* Hf₀.₅Zr₀.₅O₂ (polar orthorhombic, No. 29) doped with Al and P on 3.12% and 3.12% of the cation sites respectively, stress-free, one quasi-random Hf15Zr15AlPO64 cell, single domain, axis 1 the long one and 3 along the polarization as counted from fluorite: DFT (LDA) (remark: not checked against measurements) C11 356 GPa, C22 381 GPa, C33 388 GPa, C23 136 GPa, C13 128 GPa, C12 143 GPa
* wurtzite GaN with Mg on 16.7% of the cation sites and Sn on 16.7% of the cation sites, stress-free, one quasi-random Ga32Mg8Sn8N48 cell, single domain: DFT-r2SCAN (remark: not checked against measurements) C11 301 GPa, C12 118 GPa, C13 91 GPa, C33 312 GPa, C44 81 GPa
* polar orthorhombic (Pca21) Hf0.5Zr0.5O2 with Se on 6.25% of the anion sites, stress-free, one quasi-random Hf16Zr16O60Se4 cell, single domain, axis 1 the long one and 3 along the polarization as counted from fluorite: DFT-r2SCAN (remark: not checked against measurements) C11 315 GPa, C22 300 GPa, C33 313 GPa, C23 124 GPa, C13 95 GPa, C12 148 GPa
* polar orthorhombic (Pca21) Hf₀.₅Zr₀.₅O₂ with N on 3.12% of the anion sites and compensating vacancies on 1.56% of the O sites, (111) film at -2% biaxial strain, one quasi-random Hf16Zr16O61N2 cell, single domain, axis 1 the long one and 3 along the polarization as counted from fluorite: r2SCAN+rVV10 (remark: not checked against measurements) C11 430 GPa, C22 414 GPa, C33 412 GPa, C23 145 GPa, C13 141 GPa, C12 181 GPa
* calcium-doped wurtzite ZnO (25% of cation sites), (0001) film at -2% biaxial strain, one quasi-random Zn36Ca12O48 cell, single domain: DFT-PBEsol (remark: not checked against measurements) C11 167 GPa, C12 111 GPa, C13 101 GPa, C33 169 GPa, C44 26 GPa
* Hf₀.₅Zr₀.₅O₂ (polar orthorhombic, No. 29) doped with Al and Ta on 6.25% and 6.25% of the cation sites respectively, (001) film at 0% biaxial strain, one quasi-random Hf14Zr14Al2Ta2O64 cell, single domain, axis 1 the long one and 3 along the polarization as counted from fluorite: DFT-PBEsol (remark: not checked against measurements) C11 332 GPa, C22 377 GPa, C33 377 GPa, C23 128 GPa, C13 100 GPa, C12 128 GPa
* polar o-HfO₂ with 6.25% of the cations replaced by Na and 4.69% of the O sites left vacant as compensation, stress-free, one quasi-random Hf30Na2O61 cell, single domain, axis 1 the long one and 3 along the polarization as counted from fluorite: r2SCAN+rVV10 (remark: not checked against measurements) C11 297 GPa, C22 391 GPa, C33 402 GPa, C23 137 GPa, C13 101 GPa, C12 139 GPa
* polar orthorhombic (Pca21) Hf0.5Zr0.5O2 with Ge on 6.25% of the cation sites and Ce on 6.25% of the cation sites, stress-free, one quasi-random Hf14Zr14Ge2Ce2O64 cell, single domain, axis 1 the long one and 3 along the polarization as counted from fluorite: DFT-r2SCAN (remark: not checked against measurements) C11 272 GPa, C22 371 GPa, C33 378 GPa, C23 134 GPa, C13 91 GPa, C12 107 GPa